DFT results

Ta2W6NbMo [Amm2]
functional: PET-MAD-S 1.6 (machine-learned potential)
transverse elastic wave velocity in the polycrystal: 2.387 km s⁻¹
Debye characteristic temperature from elastic data: 311.7 K

Sr4PtPd5P6 [Immm], neutral P self-interstitial, supercell of 32 atoms
functional: HISS
DOS near EF (about ±0.4 eV): 0.195 states/eV per atom